Y₀.₅Sc₀.₅B₂ (No. 191), chemically disordered alloy / r2SCAN meta-GGA / formation energy from the elements -0.73 eV atom⁻¹